Computed values

Au2InAlS2Se2 in C2 by r2SCAN => volume 24.9 Å³ per atom
MgScIrGe in F-43m by LDA => volume 15.3 Å³ per atom